| Compound | Space group | Theory | Result | lab value |
|---|---|---|---|---|
| InRhO3 | No. 148 | HSE06 | calculated band gap 2.90 eV | - |
| copper vanadium selenide | No. 215 | r2SCAN | formation energy -0.58 eV per atom | - |
| Ag3Hg | No. 221 | r2SCAN | density 11.89 g/cm³; energy above competing phases 10 meV/atom; cohesive energy 2.25 eV/atom; states at Fermi level 0.27 per eV per atom | Ag3Hg (luanheite, hexagonal): density = 12.5 g/cm³ |
| CaPbSe2 | No. 166 | HSE06 | calculated least direct gap 1.99 eV; calculated band gap with spin-orbit coupling 1.51 eV | - |